First-principles data

Si, substitutional platinum dopant neighboring a substitutional aluminum dopant (Pt(Si)–Al(Si)), charge 0, spin 1/2, about C1 symmetry, nucleus: Si with 3 Si at 2.34 to 2.36 Å and 1 Al at 2.43 Å, 6.07 Å from the atom with the most spin; r2SCAN on HSE06 geometries; N↑ − N↓ in the atom's Voronoi cell: 0.046 electrons
a-InGaZnO4 cooled at a rate of 270 × 10¹² K/s, Zn atom (bonded to 4 O; 2.57 Å from the defect) at interstitial H (charge -1; as H on metal; nearest metals Zn at 1.7 Å, In at 1.9 Å, Zn at 2.6 Å, Ga at 2.8 Å and Ga at 3.0 Å); LAK on r2SCAN geometries (remark: such values missed their lab check; a learned potential made the glass; usually not the lowest form at this charge; the sign means little, as η is near 1); nuclear quadrupole coupling constant C_Q of ⁶⁷Zn: 16.6 MHz